Crystal; Theory; Remark; Result
amorphous In58Ga26Zn11Zr5 oxide; r2SCAN+rVV10; a learned potential made the glass; "ρ 6.257 g/cc; modulus of elasticity 104.710 GPa; average coordination number of the cations 5.222; bond length (mean) 2.080 angstrom; ΔE_f -1.919 eV/atom"
amorphous Fe88P12; DFT-r2SCAN; a learned potential made the glass; "ρ 7.288 g/cc; mean coordination number (MCN) 12.425; bond length (mean) 2.575 angstrom; ΔE_f -0.014 eV/atom"